DFT results

cubic InCo4Nb in F-43m, No. 216 by DFT (r2SCAN) → net moment 1.01 μB per atom
hexagonal Bi2ZnSc6 in P-62m, No. 189 by DFT (r2SCAN) → electrons per atom (filled shells, Bi 6p) 4.1, band centre from the Fermi level (filled shells, Bi 6p) -3.32 eV